r2SCAN run on calcium bismuth oxide (Ca3Bi2O) [Pbam], (110) face finished: surface energy = 0.63 J/m2
r2SCAN run on Mg2FeIr5B2 [P4/mbm], (110) surface finished: surface energy = 2.24 J/m2